Relaxed structures from a DFT study of interstitial B at the 90° Shockley partial in Ge (Fd-3m)

They can include metastable forms and reference structures, such as a clean host or a free molecule. Learned potentials proposed many of the starting structures, and made any amorphous part.

The defect in the dipole's cell (BGe576, charge -1), relaxed in r2SCAN:
577
Lattice="19.6782 -19.7375 0.0104 21.9969 19.7375 -0.0297 0 0 16.0607" pbc="T T T"
Ge 20.504 -16.857 0.019
Ge 22.784 -16.012 0.015
Ge 15.71 -13.603 0.01
Ge 22.699 -13.552 0.008
Ge 18.033 -12.758 0.011
Ge 24.978 -12.677 0.002
Ge 11 -10.322 0.019
Ge 18.013 -10.289 0.007
Ge 20.338 -9.458 0.002
Ge 20.377 -6.995 0.002
Ge 15.731 -6.172 -0.001
Ge 22.703 -6.163 -0.005
Ge 8.617 -6.147 0.009
Ge 36.384 -3.853 -0.002
Ge 8.536 -3.669 -0.001
Ge 15.838 -3.7 -0.001
Ge 22.816 -3.704 -0.003
Ge 3.843 -2.875 0.024
Ge 18.211 -2.887 -0.004
Ge 18.521 -0.433 0.003
Ge 25.407 -0.415 -0.007
Ge 1.165 0.417 0.048
Ge 35.477 2.749 -0.012
Ge 28.122 2.847 0.002
Ge 7.671 2.922 -0.006
Ge 21.142 2.865 -0.002
Ge 14.352 3.019 0.011
Ge 30.536 3.579 0.022
Ge 23.485 3.702 -0.001
Ge 37.786 3.666 -0.013
Ge 16.655 3.762 -0.004
Ge 30.617 6.078 0.018
Ge 16.718 6.198 -0.006
Ge 23.602 6.164 -0.003
Ge 32.971 6.902 -0.003
Ge 19.025 6.999 -0.009
Ge 25.942 6.979 0.002
Ge 19.053 9.445 -0.009
Ge 25.98 9.447 -0.003
Ge 14.46 10.267 0.003
Ge 21.355 10.277 -0.01
Ge 28.314 10.261 0.004
Ge 14.441 12.704 0.016
Ge 21.326 12.732 -0.011
Ge 28.293 12.739 -0.007
Ge 16.75 13.466 -0.006
Ge 23.629 13.563 -0.011
Ge 23.539 16.022 -0.011
Ge 18.933 16.822 -0.014
Ge 3.521 -0.41 0.095
Ge 7.953 0.452 0.073
Ge 13.919 0.64 0.271
Ge 32.816 -0.382 1.161
Ge 11.602 0.651 1.306
Ge 11.036 3.005 1.838
Ge 12.201 -6.092 1.942
Ge 12.239 -3.584 1.873
Ge 8.719 7.088 1.928
Ge 17.031 -16.865 2.019
Ge 19.328 -16.021 2.023
Ge 19.228 -13.563 2.016
Ge 26.128 -13.513 1.994
Ge 14.499 -12.815 2.021
Ge 21.532 -12.732 2.011
Ge 14.498 -10.315 2.01
Ge 21.504 -10.274 2.006
Ge 28.388 -10.223 1.968
Ge 16.838 -9.475 2.018
Ge 30.702 -9.461 1.981
Ge 9.836 -9.446 2.025
Ge 23.809 -9.434 2.004
Ge 16.877 -6.994 2.019
Ge 23.845 -6.982 2
Ge 30.703 -7.034 1.977
Ge 9.847 -6.934 2.012
Ge 19.222 -6.177 2.012
Ge 26.158 -6.159 1.985
Ge 32.964 -6.154 2.015
Ge 5.045 -3.685 2.035
Ge 19.332 -3.709 2.017
Ge 26.265 -3.708 1.981
Ge 32.958 -3.68 2.004
Ge 35.289 -3.037 2.021
Ge 21.68 -2.879 2.004
Ge 28.589 -2.913 1.993
Ge 7.366 -2.824 2.045
Ge 14.683 -2.823 1.984
Ge 35.089 -0.604 1.972
Ge 28.769 -0.454 1.97
Ge 21.923 -0.42 2.015
Ge 17.488 0.416 2.033
Ge 24.268 0.421 1.99
Ge 39.392 0.412 1.992
Ge 4.266 2.893 2.017
Ge 17.711 2.873 2.007
Ge 24.619 2.87 2.012
Ge 34.176 3.493 2.005
Ge 20.031 3.7 2.007
Ge 27 3.678 2.024
Ge 6.509 3.779 1.979
Ge 13.266 3.9 1.991
Ge 34.153 6.025 1.998
Ge 27.104 6.149 2.014
Ge 20.142 6.156 2
Ge 13.295 6.307 1.998
Ge 29.47 6.929 2.035
Ge 15.606 7.034 2
Ge 22.46 6.993 2.002
Ge 29.5 9.43 2.013
Ge 15.614 9.461 2
Ge 22.501 9.454 2
Ge 17.915 10.257 2.005
Ge 24.821 10.284 2.001
Ge 17.891 12.693 2.01
Ge 24.802 12.75 2
Ge 20.169 13.55 1.998
Ge 27.122 13.584 2.001
Ge 20.08 16.001 1.996
Ge 22.354 16.847 1.995
Ge 22.04 19.311 2.006
Ge 15.174 -0.389 2.079
Ge 4.686 0.442 2.1
Ge 31.689 2.777 2.083
Ge 7.096 -0.352 2.202
Ge 31.025 0.379 2.529
Ge 11.742 -0.357 3.608
Ge 11.139 -2.768 3.909
Ge 9.883 3.865 3.859
Ge 9.871 6.29 3.913
Ge 20.504 -16.851 4.036
Ge 22.785 -16.008 4.033
Ge 15.735 -13.58 4.026
Ge 22.687 -13.557 4.022
Ge 18.053 -12.748 4.026
Ge 24.975 -12.722 4.012
Ge 11.007 -10.312 4.027
Ge 18.026 -10.283 4.021
Ge 24.942 -10.277 4.007
Ge 20.348 -9.459 4.016
Ge 27.236 -9.453 3.986
Ge 13.336 -9.44 4.01
Ge 20.385 -6.997 4.013
Ge 27.244 -7.025 3.995
Ge 13.355 -6.933 3.985
Ge 29.555 -6.288 3.988
Ge 22.706 -6.164 4.008
Ge 8.689 -6.057 4.031
Ge 15.717 -6.139 4.025
Ge 29.588 -3.882 3.997
Ge 15.792 -3.656 4.032
Ge 22.817 -3.707 4.002
Ge 8.68 -3.535 4.024
Ge 3.815 -2.881 4.033
Ge 18.186 -2.871 4.027
Ge 25.144 -2.88 3.991
Ge 3.483 -0.417 4.044
Ge 25.348 -0.422 3.997
Ge 38.319 -0.43 4.008
Ge 1.152 0.424 4.029
Ge 20.836 0.415 4.049
Ge 27.672 0.374 3.974
Ge 35.98 0.398 3.997
Ge 28.151 2.815 4.038
Ge 35.511 2.838 4.007
Ge 14.287 2.908 3.976
Ge 21.143 2.868 4.017
Ge 7.618 3.023 4.015
Ge 16.6 3.704 4.009
Ge 23.484 3.708 4.014
Ge 37.828 3.694 4
Ge 16.696 6.156 4.003
Ge 23.607 6.173 4.009
Ge 32.996 6.914 4.013
Ge 19.007 6.971 4.008
Ge 25.947 7 4.01
Ge 12.159 7.085 4
Ge 19.045 9.419 4.007
Ge 12.156 9.507 3.999
Ge 25.996 9.474 4.007
Ge 14.462 10.285 3.991
Ge 21.344 10.267 4.007
Ge 28.336 10.307 4.008
Ge 14.444 12.722 3.99
Ge 21.319 12.724 4.006
Ge 28.341 12.8 4.004
Ge 16.743 13.507 4.017
Ge 23.618 13.558 4.006
Ge 23.521 16.015 4.004
Ge 18.941 16.841 4.01
Ge 36.38 -3.796 4.051
Ge 31.814 -2.967 4.107
Ge 18.477 -0.416 4.091
Ge 14.036 0.444 4.061
Ge 30.6 3.581 4.135
Ge 30.635 6.087 4.068
Ge 8.056 0.635 4.303
Ge 31.2 -0.65 4.763
Ge 10.363 0.646 5.343
Ge 28.901 -0.637 5.81
Ge 10.918 2.99 5.867
Ge 8.728 7.054 5.949
Ge 19.322 -16.028 6.048
Ge 19.223 -13.569 6.04
Ge 26.118 -13.506 6.036
Ge 14.556 -12.747 6.035
Ge 21.527 -12.742 6.034
Ge 14.53 -10.269 6.018
Ge 21.494 -10.285 6.028
Ge 28.386 -10.25 5.99
Ge 16.863 -9.452 6.027
Ge 23.797 -9.455 6.017
Ge 30.687 -9.452 6.018
Ge 9.839 -9.449 6.037
Ge 16.897 -6.982 6.022
Ge 23.822 -7.008 6.018
Ge 30.689 -7.031 6.018
Ge 9.849 -6.942 6.034
Ge 32.993 -6.267 6.028
Ge 19.24 -6.17 6.022
Ge 26.127 -6.2 6.006
Ge 12.198 -6.098 6.011
Ge 26.189 -3.764 6.01
Ge 5.027 -3.703 6.029
Ge 19.352 -3.709 6.02
Ge 12.228 -3.593 5.985
Ge 28.492 -3.024 5.989
Ge 21.701 -2.876 6.016
Ge 35.199 -2.933 6.015
Ge 7.329 -2.82 6.021
Ge 34.972 -0.457 6.002
Ge 21.975 -0.423 6.032
Ge 24.303 0.424 6.019
Ge 39.413 0.416 6.027
Ge 4.261 2.902 6.034
Ge 17.693 2.867 6.023
Ge 24.62 2.877 6.018
Ge 20.022 3.69 6.021
Ge 26.991 3.692 6.017
Ge 34.322 3.669 6.043
Ge 6.512 3.796 6.043
Ge 13.227 3.751 5.992
Ge 20.137 6.149 6.016
Ge 34.231 6.142 6.021
Ge 13.262 6.199 5.994
Ge 27.099 6.163 6.016
Ge 15.57 6.995 5.999
Ge 22.456 6.987 6.016
Ge 29.452 6.978 6.035
Ge 15.594 9.437 5.995
Ge 22.499 9.448 6.014
Ge 29.493 9.462 6.019
Ge 17.902 10.238 6.009
Ge 24.818 10.277 6.014
Ge 17.886 12.678 6.012
Ge 24.795 12.741 6.011
Ge 20.164 13.55 6.011
Ge 27.112 13.571 6.009
Ge 20.087 16.007 6.019
Ge 22.363 16.851 6.019
Ge 22.082 19.321 6.028
Ge 17.021 -16.865 6.055
Ge 32.973 -3.849 6.052
Ge 14.639 -2.82 6.068
Ge 6.807 -0.381 6.13
Ge 4.502 0.434 6.08
Ge 17.312 0.423 6.103
Ge 31.995 2.809 6.112
Ge 14.889 -0.351 6.205
Ge 32.689 0.404 6.311
Ge 10.231 -0.389 7.62
Ge 10.859 -2.803 7.916
Ge 27.904 0.358 7.892
Ge 9.884 3.847 7.909
Ge 22.69 -13.56 8.044
Ge 24.969 -12.69 8.036
Ge 11.009 -10.302 8.048
Ge 18.021 -10.278 8.043
Ge 24.947 -10.248 8.029
Ge 13.347 -9.463 8.029
Ge 20.343 -9.454 8.038
Ge 27.249 -9.428 7.999
Ge 13.384 -6.973 8.003
Ge 20.381 -6.99 8.036
Ge 27.276 -6.988 8.012
Ge 15.739 -6.165 8.033
Ge 22.706 -6.162 8.029
Ge 29.585 -6.192 8.027
Ge 8.619 -6.146 8.04
Ge 29.632 -3.75 8.023
Ge 36.35 -3.798 8.001
Ge 8.537 -3.668 8.03
Ge 15.844 -3.694 8.033
Ge 22.816 -3.701 8.031
Ge 18.219 -2.883 8.032
Ge 25.147 -2.871 8.02
Ge 18.53 -0.43 8.043
Ge 25.495 -0.422 7.966
Ge 38.339 -0.441 8.041
Ge 20.869 0.41 8.032
Ge 36.017 0.356 8.046
Ge 28.191 2.826 7.98
Ge 7.668 2.921 8.025
Ge 21.143 2.864 8.028
Ge 14.348 3.02 8.041
Ge 30.6 3.615 8.026
Ge 23.485 3.702 8.026
Ge 37.818 3.688 8.049
Ge 16.65 3.765 8.023
Ge 30.637 6.108 8.015
Ge 16.714 6.202 8.014
Ge 23.601 6.164 8.024
Ge 9.861 6.27 7.959
Ge 32.995 6.93 8.025
Ge 12.158 7.048 7.999
Ge 19.022 6.997 8.021
Ge 25.939 6.983 8.024
Ge 19.053 9.441 8.019
Ge 12.157 9.471 8.003
Ge 25.979 9.451 8.022
Ge 14.469 10.234 8.01
Ge 21.353 10.28 8.019
Ge 28.311 10.273 8.028
Ge 14.457 12.655 8.014
Ge 21.326 12.736 8.02
Ge 28.293 12.747 8.021
Ge 16.735 13.502 8.002
Ge 23.628 13.567 8.021
Ge 23.543 16.026 8.025
Ge 18.919 16.831 8.017
Ge 20.495 -16.859 8.065
Ge 22.776 -16.018 8.054
Ge 15.728 -13.581 8.054
Ge 18.047 -12.747 8.051
Ge 31.949 -3.011 8.093
Ge 3.845 -2.874 8.056
Ge 3.51 -0.411 8.133
Ge 1.148 0.415 8.107
Ge 7.953 0.452 8.104
Ge 35.514 2.802 8.059
Ge 13.917 0.641 8.304
Ge 32.483 -0.649 8.499
Ge 11.6 0.65 9.337
Ge 34.684 -0.667 9.846
Ge 12.24 -3.583 9.905
Ge 11.035 3.003 9.869
Ge 26.121 -13.522 10.028
Ge 21.524 -12.738 10.05
Ge 14.499 -10.319 10.046
Ge 21.501 -10.279 10.043
Ge 28.375 -10.242 10.005
Ge 30.683 -9.482 10.023
Ge 23.806 -9.435 10.039
Ge 30.683 -7.062 10.028
Ge 23.845 -6.983 10.036
Ge 9.848 -6.934 10.044
Ge 32.994 -6.347 10.048
Ge 19.227 -6.175 10.047
Ge 26.157 -6.156 10.022
Ge 12.202 -6.09 9.975
Ge 26.262 -3.702 10.026
Ge 35.225 -3.048 10.019
Ge 21.693 -2.875 10.041
Ge 28.578 -2.897 10.04
Ge 14.684 -2.821 10.016
Ge 21.988 -0.42 10.038
Ge 28.814 -0.443 10
Ge 24.367 0.409 10.003
Ge 17.71 2.881 10.037
Ge 24.642 2.866 10.019
Ge 34.14 3.498 10.044
Ge 20.033 3.701 10.036
Ge 27.023 3.664 10.005
Ge 6.506 3.772 10.012
Ge 13.264 3.899 10.022
Ge 34.145 6.024 10.03
Ge 27.113 6.141 10.017
Ge 20.141 6.157 10.03
Ge 13.294 6.305 10.029
Ge 29.471 6.945 10.038
Ge 15.607 7.025 10.026
Ge 22.46 6.993 10.03
Ge 8.711 7.074 9.963
Ge 15.618 9.447 10.022
Ge 29.499 9.44 10.029
Ge 22.5 9.454 10.029
Ge 17.912 10.263 10.022
Ge 24.821 10.282 10.03
Ge 17.882 12.702 10.017
Ge 24.801 12.747 10.031
Ge 20.163 13.552 10.025
Ge 27.122 13.582 10.033
Ge 20.075 16.002 10.025
Ge 22.348 16.847 10.026
Ge 17.014 -16.894 10.085
Ge 19.31 -16.034 10.073
Ge 19.219 -13.575 10.059
Ge 14.49 -12.821 10.06
Ge 16.837 -9.476 10.053
Ge 9.838 -9.445 10.057
Ge 16.88 -6.994 10.053
Ge 32.992 -3.953 10.073
Ge 5.045 -3.687 10.069
Ge 19.341 -3.706 10.052
Ge 7.366 -2.826 10.077
Ge 15.175 -0.387 10.111
Ge 4.685 0.437 10.133
Ge 17.488 0.422 10.065
Ge 39.326 0.377 10.104
Ge 31.669 2.771 10.074
Ge 4.263 2.887 10.052
Ge 21.998 19.304 10.06
Ge 7.096 -0.354 10.233
Ge 31.105 0.358 10.157
Ge 11.741 -0.358 11.639
Ge 11.137 -2.768 11.94
Ge 9.882 3.858 11.89
Ge 9.87 6.282 11.945
Ge 24.979 -12.712 12.045
Ge 24.954 -10.262 12.04
Ge 20.335 -9.472 12.05
Ge 13.328 -9.449 12.042
Ge 27.248 -9.426 12.019
Ge 20.384 -7.006 12.047
Ge 27.276 -6.986 12.029
Ge 13.353 -6.939 12.018
Ge 22.709 -6.161 12.043
Ge 29.581 -6.197 12.028
Ge 29.675 -3.759 12.036
Ge 36.402 -3.806 12.023
Ge 22.83 -3.702 12.042
Ge 25.16 -2.864 12.035
Ge 31.958 -2.938 12.032
Ge 32.391 -0.51 11.992
Ge 25.436 -0.41 12.043
Ge 27.781 0.409 12.04
Ge 14.287 2.909 12.006
Ge 21.155 2.867 12.04
Ge 28.138 2.855 12.044
Ge 7.619 3.018 12.046
Ge 37.719 3.594 12.045
Ge 16.6 3.71 12.042
Ge 23.501 3.7 12.03
Ge 16.695 6.164 12.039
Ge 23.614 6.167 12.033
Ge 32.978 6.898 12.044
Ge 19.007 6.977 12.036
Ge 25.958 6.985 12.028
Ge 12.157 7.075 12.034
Ge 19.04 9.427 12.031
Ge 12.155 9.493 12.034
Ge 25.999 9.463 12.031
Ge 14.478 10.223 12.037
Ge 21.342 10.266 12.036
Ge 28.339 10.295 12.039
Ge 14.471 12.636 12.039
Ge 21.314 12.722 12.033
Ge 28.341 12.791 12.035
Ge 16.741 13.497 12.029
Ge 23.615 13.553 12.035
Ge 23.515 16.009 12.033
Ge 18.947 16.864 12.029
Ge 20.508 -16.859 12.071
Ge 22.786 -16.008 12.067
Ge 15.685 -13.657 12.063
Ge 22.691 -13.554 12.055
Ge 18.012 -12.788 12.062
Ge 11.002 -10.325 12.062
Ge 18.009 -10.313 12.055
Ge 8.688 -6.061 12.062
Ge 15.714 -6.142 12.057
Ge 15.793 -3.657 12.063
Ge 8.678 -3.538 12.056
Ge 3.81 -2.886 12.064
Ge 18.187 -2.869 12.057
Ge 3.48 -0.423 12.074
Ge 18.494 -0.414 12.113
Ge 38.083 -0.446 12.068
Ge 35.487 0.193 12.078
Ge 1.15 0.415 12.059
Ge 14.034 0.445 12.091
Ge 20.864 0.412 12.064
Ge 35.365 2.706 12.062
Ge 30.544 3.621 12.102
Ge 30.615 6.103 12.066
Ge 8.058 0.631 12.333
Ge 10.365 0.644 13.375
Ge 10.92 2.987 13.898
Ge 14.495 -10.327 14.046
Ge 28.384 -10.253 14.018
Ge 30.679 -9.456 14.045
Ge 23.809 -9.435 14.047
Ge 23.849 -6.981 14.049
Ge 30.678 -7.037 14.041
Ge 32.987 -6.327 14.047
Ge 12.194 -6.101 14.04
Ge 26.16 -6.145 14.036
Ge 33.039 -3.931 13.987
Ge 19.346 -3.717 14.049
Ge 26.266 -3.696 14.041
Ge 12.225 -3.596 14.015
Ge 35.276 -3.066 14.046
Ge 21.696 -2.879 14.046
Ge 28.583 -2.885 14.029
Ge 28.922 -0.447 14.032
Ge 31.317 0.187 14.046
Ge 24.316 0.423 14.043
Ge 39.385 0.378 13.993
Ge 13.229 3.747 14.023
Ge 20.029 3.692 14.045
Ge 26.984 3.695 14.049
Ge 13.265 6.193 14.027
Ge 20.14 6.153 14.044
Ge 15.572 6.992 14.048
Ge 22.463 6.982 14.042
Ge 8.727 7.052 13.979
Ge 22.5 9.444 14.041
Ge 17.902 10.239 14.04
Ge 24.821 10.267 14.042
Ge 17.883 12.678 14.035
Ge 24.795 12.733 14.039
Ge 20.163 13.545 14.042
Ge 27.113 13.562 14.04
Ge 20.078 15.998 14.034
Ge 22.355 16.846 14.044
Ge 22.067 19.313 14.046
Ge 17.004 -16.902 14.071
Ge 19.304 -16.04 14.072
Ge 19.218 -13.579 14.067
Ge 26.12 -13.506 14.065
Ge 14.482 -12.828 14.061
Ge 21.524 -12.739 14.062
Ge 21.502 -10.279 14.058
Ge 9.834 -9.458 14.069
Ge 16.834 -9.486 14.056
Ge 16.882 -7.006 14.051
Ge 9.846 -6.949 14.066
Ge 19.227 -6.183 14.05
Ge 5.025 -3.709 14.06
Ge 7.326 -2.823 14.051
Ge 14.636 -2.821 14.096
Ge 21.983 -0.425 14.057
Ge 4.508 0.432 14.103
Ge 17.316 0.424 14.123
Ge 31.694 2.666 14.093
Ge 4.268 2.9 14.061
Ge 17.698 2.869 14.052
Ge 24.618 2.877 14.05
Ge 34.126 3.492 14.071
Ge 6.515 3.796 14.072
Ge 34.139 6.016 14.057
Ge 27.096 6.162 14.05
Ge 29.454 6.956 14.069
Ge 15.597 9.432 14.057
Ge 29.492 9.444 14.055
Ge 6.811 -0.384 14.159
Ge 14.89 -0.35 14.231
Ge 34.585 -0.738 14.273
B 32.664 -0.762 15.277
Ge 10.231 -0.39 15.651
Ge 10.858 -2.804 15.946
Ge 32.038 -2.798 15.909
Ge 9.886 3.849 15.939
Ge 27.266 -9.398 16.024
Ge 13.378 -6.984 16.029
Ge 27.307 -6.949 16.036
Ge 29.621 -6.13 16.044
Ge 29.724 -3.666 16.03
Ge 25.146 -2.869 16.045
Ge 38.351 -0.45 16.024
Ge 36.02 0.314 15.975
Ge 20.855 0.412 16.048
Ge 27.758 0.403 15.999
Ge 9.864 6.273 15.988
Ge 12.162 7.048 16.027
Ge 12.16 9.472 16.027
Ge 24.963 -10.23 16.056
Ge 13.336 -9.478 16.054
